Q: What does optB88-vdW on rev-vdW-DF2 geometries give for an ordered monolayer of the carboxylic acid C7H6O2 (R-COOH → RCOO* + ½ H2, R = phenyl) on pristine (110) face of NiAl (remark: not checked against measurements; a small difference, which magnifies errors)?
A: The reaction energy ΔE_r per molecule inserted into the monolayer (from 3.46 to 4.33 molecules/nm², negative if downhill) is -2.6 eV.

Q: What does BEEF-vdW on rev-vdW-DF2 geometries give for an ordered monolayer of the sulfonic acid C4H10O3S (R-SO3H → RSO3* + H*, R = butyl, H* on a surface anion) on uncovered β-Ga₂O₃ (010) surface (remark: not checked against measurements; the uncoated surface has a lower, rebuilt form; a small difference, which magnifies errors)?
A: The reaction energy ΔE_r per molecule inserted into the monolayer (from 1.46 to 2.91 molecules/nm², negative if downhill) is -2.3 eV and the reaction energy ΔE_r per molecule inserted into the monolayer (from 2.91 to 4.37 molecules/nm², negative if downhill) is -1.8 eV.

Task: estimate the rev-vdW-DF2 result for an ordered monolayer of the thiol C6H6S (R-SH → RS* + ½ H2, R = phenyl) on bare Rh(111) (remark: not checked against measurements; a small difference, which magnifies errors; at one density or more, a ring has leant over, and binds through its carbons).
Answer: reaction energy ΔE_r per molecule inserted into the monolayer (from 3.22 to 4.02 molecules/nm², negative if downhill) -1.5 eV and reaction energy ΔE_r per molecule inserted into the monolayer (from 4.02 to 4.60 molecules/nm², negative if downhill) -1.2 eV

Task: estimate the BEEF-vdW on rev-vdW-DF2 geometries result for an ordered monolayer of the alcohol C12H26O (R-OH → RO* + ½ H2, R = dodecyl) on Ag(111) (clean surface) (remark: not checked against measurements; a small difference, which magnifies errors).
Answer: reaction energy ΔE_r per molecule inserted into the monolayer (from 3.97 to 4.63 molecules/nm², negative if downhill) 0.2 eV and reaction energy ΔE_r per molecule inserted into the monolayer (from 4.63 to 5.56 molecules/nm², negative if downhill) 1.6 eV

Task: estimate the BEEF-vdW on rev-vdW-DF2 geometries result for an ordered monolayer of the alcohol C18H38O (R-OH → RO* + H*, R = octadecyl, H* on a surface anion) on bare MgO(100) (remark: not checked against measurements; a small difference, which magnifies errors; at one density or more, protons moved, so the layer isn't quite the equation's product).
Answer: reaction energy ΔE_r per molecule inserted into the monolayer (from 3.25 to 3.79 molecules/nm², negative if downhill) -1.7 eV and reaction energy ΔE_r per molecule inserted into the monolayer (from 3.79 to 4.55 molecules/nm², negative if downhill) -1.9 eV

Task: estimate the rev-vdW-DF2 result for an ordered monolayer of the phosphonic acid C8H19O3P (R-PO(OH)2 → RPO3H* + ½ H2, R = octyl) on Al(111) (clean surface) (remark: not checked against measurements; a thicker slab binds a little more weakly; a small difference, which magnifies errors).
Answer: reaction energy ΔE_r per molecule inserted into the monolayer (from 3.63 to 4.15 molecules/nm², negative if downhill) -2.8 eV and reaction energy ΔE_r per molecule inserted into the monolayer (from 4.15 to 4.84 molecules/nm², negative if downhill) -2.8 eV

Task: estimate the optB88-vdW on rev-vdW-DF2 geometries result for an ordered monolayer of the thiol C10H5F17S (R-SH → RS* + H*, R = 1H,1H,2H,2H-perfluorodecyl, H* on a surface anion) on pristine (101̄0) face of GaN (remark: not checked against measurements; a small difference, which magnifies errors).
Answer: reaction energy ΔE_r per molecule inserted into the monolayer (from 2.03 to 2.43 molecules/nm², negative if downhill) -3.7 eV and reaction energy ΔE_r per molecule inserted into the monolayer (from 2.43 to 3.04 molecules/nm², negative if downhill) -4.0 eV

Task: estimate the BEEF-vdW on rev-vdW-DF2 geometries result for an ordered monolayer of the amine C18H39N (R-NH2 → RNH2*, R = octadecyl) on Ni(111) (clean surface) (remark: not checked against measurements; a small difference, which magnifies errors).
Answer: reaction energy ΔE_r per molecule inserted into the monolayer (from 3.85 to 4.81 molecules/nm², negative if downhill) -1.2 eV and reaction energy ΔE_r per molecule inserted into the monolayer (from 4.81 to 5.50 molecules/nm², negative if downhill) -0.8 eV

Q: What does r2SCAN+rVV10 on rev-vdW-DF2 geometries give for an ordered monolayer of the carboxylic acid C13H26O2 (R-COOH → RCOO* + H*, R = dodecyl, H* on a surface anion) on bare tetragonal SrTiO3(001), TiO2-ended (remark: not checked against measurements; a small difference, which magnifies errors)?
A: The reaction energy ΔE_r per molecule inserted into the monolayer (from 3.30 to 4.95 molecules/nm², negative if downhill) is -2.0 eV.

Task: estimate the rev-vdW-DF2 result for an ordered monolayer of the thiol C7H8S (R-SH → RS* + H*, R = benzyl, H* on a surface anion) on bare AlN(10-10) (remark: not checked against measurements; a small difference, which magnifies errors).
Answer: reaction energy ΔE_r per molecule inserted into the monolayer (from 2.59 to 3.24 molecules/nm², negative if downhill) -2.9 eV and reaction energy ΔE_r per molecule inserted into the monolayer (from 3.24 to 4.32 molecules/nm², negative if downhill) -3.1 eV

Q: What does BEEF-vdW on rev-vdW-DF2 geometries give for an ordered monolayer of the amine C10H6F17N (R-NH2 → RNH2*, R = 1H,1H,2H,2H-perfluorodecyl) on bare Ru(0001) (remark: not checked against measurements; a small difference, which magnifies errors)?
A: The reaction energy ΔE_r per molecule inserted into the monolayer (from 2.27 to 2.65 molecules/nm², negative if downhill) is -2.3 eV and the reaction energy ΔE_r per molecule inserted into the monolayer (from 2.65 to 3.17 molecules/nm², negative if downhill) is -1.4 eV.

Task: estimate the BEEF-vdW on rev-vdW-DF2 geometries result for an ordered monolayer of the phosphonic acid C7H9O3P (R-PO(OH)2 → RPO3H* + H*, R = benzyl, H* on a surface anion) on bare monoclinic WO3(001) (remark: not checked against measurements; a small difference, which magnifies errors; at one density or more, protons moved, so the layer isn't quite the equation's product).
Answer: reaction energy ΔE_r per molecule inserted into the monolayer (from 1.84 to 3.69 molecules/nm², negative if downhill) -1.8 eV